Computed values

Q: What does GFN1-xTB (tight binding) give for GeSi4C5 (space group #160) (at 1.5 GPa) (remark: doubtful: it relaxed to a cell whose proportions differ from the given one's by over 8%)?
A: The near-Fermi-level density of states (DOS, window half-width ≈ 0.2 eV) is 0.266 states/eV per atom.

Task: estimate the LDA result for AlCu6Si (space group #25) (remark: doubtful: it includes the strain energy of another functional's geometry).
Answer: enthalpy of formation -0.2 eV/atom

Q: What does PBE give for ZnMg3O4 (space group #65)?
A: The volume per atom is 10 A^3/atom.

Q: What does PBE+D3(BJ) give for ZrHfSi2O8 (space group #12)?
A: The volume per atom is 13 A^3/atom.

Task: estimate the r²SCAN result for WCrN2 (space group #156) (P3m1 order with 6% unlike pairs) (remark: doubtful: it includes the strain energy of another functional's geometry).
Answer: energy relative to the ordered P63/mmc structure 80.44 meV/atom

Task: estimate the r2SCAN+rVV10 result for Ga2SeS (space group #187).
Answer: theoretical Eg (direct) 1.477 eV

Task: estimate the SCAN result for Y3InN4 (space group I4/mmm).
Answer: CBM effective mass 0.22 m0

Q: What does LDA give for CuAsO (space group #62)?
A: The near-Fermi-level density of states (DOS, window half-width ≈ 0.4 eV) is 0.161 states/eV per atom.

Task: estimate the LDA result for Ni2CoFeB2 (space group #42) (+0.75% shear strain between [100] and [010]).
Answer: theoretical energy gap 0.0 eV

Q: What does PBE give for monoclinic HfO2 (space group P21/c) (+2% biaxial strain in the (001) plane) (remark: doubtful)?
A: The reciprocal of the direction-averaged inverse hole effective mass is 2.286 m0 and the strain energy is 11.05 meV/atom.

Q: What does PBEsol give for GaZnPtCa (space group #160)?
A: The volume per atom is 20 A^3/atom.

Q: What does PBEsol+D3(BJ) give for a 2D slab of GaAl2In3Se6 (+1.5% biaxial strain in its plane) (remark: doubtful)?
A: The EA is 4.3 eV.

Q: What does PBE+D3(BJ) give for Al8Te4Se3S (space group #156) (-3.6% biaxial strain in the (0001) plane)?
A: The reciprocal of the direction-averaged inverse hole effective mass is 0.311 m0, the strain energy is 23.94 meV/atom and the avg. in-plane stress (+ = tension) is -4.090 GPa.

Task: estimate the r²SCAN result for NbTa3C4 (space group #221) (+0.8% biaxial strain in the (001) plane) (remark: doubtful: it includes the strain energy of another functional's geometry).
Answer: strain energy 3.713 meV/atom

Task: estimate the PBEsol result for MnLi6O4 (space group #186).
Answer: net magnetization 0.5 μB per atom

Task: estimate the revPBE+U result for MnS (space group R-3m) (-0.8% uniaxial strain along [0001]).
Answer: max. atomic spin moment ms 4.513 Bohr magnetons
Experimentally, unstrained MnS (α, Fm-3m) has an ordered moment of 5 μB (for Mn, low temperature, neutron diffraction).